Simulation summary

Ag2HgSiSeTe3 (#8) by HSE06 (remark: doubtful) → hole eff. mass (directional harmonic avg.) 0.218 m_e
K4NaLi3S2Se2 (#42) by r2SCAN+SOC → hole eff. mass (directional harmonic avg.) 1.250 m_e, energy relative to the composition-weighted average of K2Li2SSe and K2Na2SSe in their P4mm forms 13.15 meV per atom
Ca3GaAsO3 (#194) by BLYP → hole eff. mass (directional harmonic avg.) 0.558 m_e
MgPb3Sn2Te6 (#12) by r2SCAN+rVV10 → hole eff. mass (directional harmonic avg.) 0.124 m_e
Ba2FeSbO6 (#225) by r2SCAN (remark: not the ground state; doubtful) → hole eff. mass (directional harmonic avg.) 0.674 m_e
RbK2OCl (#127) by LDA (VWN) → hole eff. mass (directional harmonic avg.) 0.992 m_e
LiNbO3-type MgTiO3 by PBEsol → hole eff. mass (directional harmonic avg.) 1.851 m_e, arithmetic mean of the Voigt and Reuss shear moduli 84.95 GPa, E_VRH 218.9 GPa, elastic stiffness coefficient c11 320.8 GPa, elastic stiffness coefficient c12 129.9 GPa, elastic stiffness coefficient c13 99.54 GPa
YHS2 (Pmn21) by optB88-vdW → hole eff. mass (directional harmonic avg.) 0.717 m_e
Sr3AsSb (#59) by PBEsol → hole eff. mass (directional harmonic avg.) 0.810 m_e, arithmetic mean of the Voigt and Reuss shear moduli 20.74 GPa, E_VRH 51.96 GPa, ν_H 0.253, aggregate compressional wave velocity V_P 3.759 km s⁻¹
Cd6ZnS7 (#160) by PBEsol → hole eff. mass (directional harmonic avg.) 0.305 m_e, arithmetic mean of the Voigt and Reuss shear moduli 18.73 GPa, E_VRH 51.12 GPa, elastic stiffness coefficient c11 91.80 GPa, elastic stiffness coefficient c12 48.70 GPa
Cd2Mg5Se7 (R3m) by r2SCAN → hole eff. mass (directional harmonic avg.) 0.553 m_e, arithmetic mean of the Voigt and Reuss shear moduli 16.86 GPa, E_VRH 45.47 GPa, elastic stiffness coefficient c11 77.91 GPa, elastic stiffness coefficient c12 38.65 GPa
Pb5S4Se (C2/m) by mTASK (remark: doubtful) → hole eff. mass (directional harmonic avg.) 0.174 m_e